Task: estimate the SevenNet-l3i5 (machine-learned potential) result for ordered Mg0.8Zn0.2S0.2Te0.8 [P1].
Answer: bulk elastic modulus 36 GPa

Task: estimate the MACE-MPA-0 (machine-learned potential) result for Li2PdZnO4 [P2/m].
Answer: bulk elastic modulus 96 GPa

Q: What does r²SCAN give for copper(II) sulfide [F-43m]?
A: The bulk elastic modulus is 91 GPa.

Q: What does PET-OMat-S (machine-learned potential) give for MnGaGe [P4/nmm]?
A: The bulk elastic modulus is 104 GPa.

Task: estimate the PET-OMAD-S (machine-learned potential) result for Pt7Zn2 [P-31m].
Answer: bulk elastic modulus 229 GPa

Task: estimate the MACE-MPA-0 (machine-learned potential) result for Y5RuIr4 [P4/mmm].
Answer: bulk elastic modulus 128 GPa

Task: estimate the PBEsol result for CaAg3Ga3 [P2_1/m].
Answer: bulk elastic modulus 74 GPa

Task: estimate the PBEsol result for Ag2Au2Sn [Cm].
Answer: bulk elastic modulus 121 GPa

Q: What does PBEsol give for MnCoPd2Ni8 [P-1]?
A: The bulk elastic modulus is 211 GPa.

Q: What does PBEsol give for Mn5Fe2Ni3 [Cmmm]?
A: The bulk elastic modulus is 192 GPa.

Q: What does PBEsol give for Fe2CoNi2 [R-3m]?
A: The bulk elastic modulus is 175 GPa.

Q: What does PBEsol give for Hf6Sn2Ge [P-62m]?
A: The bulk elastic modulus is 130 GPa.

Q: What does r²SCAN give for Co4PtAl5 [P4/mmm]?
A: The bulk elastic modulus is 200 GPa.

Q: What does PET-MAD-S 1.6 (machine-learned potential) give for Y5PdTe4 [I4/m]?
A: The bulk elastic modulus is 46 GPa.

Q: What does PBEsol give for Fe13CoIr2 [P4/mmm]?
A: The bulk elastic modulus is 204 GPa.

Task: estimate the MACE-MPA-0 (machine-learned potential) result for GaAl2C [P6_3/mmc].
Answer: bulk elastic modulus 85 GPa

Q: What does SevenNet-l3i5+D3(BJ) (machine-learned potential) give for MgZrSe2 [P6_3/mmc]?
A: The bulk elastic modulus is 91 GPa.

Task: estimate the PBEsol result for Ti2Co3Ge [P63/mmc].
Answer: bulk elastic modulus 213 GPa

Q: What does PBEsol give for K5RbBr6 [Cm]?
A: The bulk elastic modulus is 15 GPa.

Q: What does PBEsol give for La3B4 [Immm]?
A: The bulk elastic modulus is 59 GPa.

Q: What does PBEsol give for La3NiCu3 [C2/m]?
A: The bulk elastic modulus is 60 GPa.

Q: What does PBEsol give for ZrTaN3 [Pnma]?
A: The bulk elastic modulus is 278 GPa.

Q: What does PBEsol give for TaW2Mo8 [C2/m]?
A: The bulk elastic modulus is 283 GPa.

Q: What does PET-MAD-S 1.6 (machine-learned potential) give for Cs2WOBr3Cl2 [Fmm2]?
A: The bulk elastic modulus is 10 GPa.